We ran r2SCAN on Zr<sub>4</sub>N<sub>3</sub> (space group No. 160) (-1.6% (0001) biaxial strain) and found that its length of lattice vector a is 3.185 angstrom, its unit cell dimension c is 32.41 angstrom, its density is 7.120 g/cm³, its mean distance to the closest neighbouring atom is 2.260 angstrom, its shortest bond length from Zr to its first coordination sphere is 2.232 angstrom and its maximum distance from Zr to its first-shell neighbors is 2.332 angstrom. When Cd3MgS2Te2 (space group Pmm2) (+0.8% biaxial strain in the (100) plane) is calculated with r2SCAN, the length of lattice vector a is 4.437 angstrom, the b is 4.382 angstrom, the unit cell dimension c is 12.19 angstrom, the density is 4.770 g/cm³, the mean distance to the closest neighbouring atom is 2.647 angstrom and the shortest bond length from Mg to its first coordination sphere is 2.511 angstrom.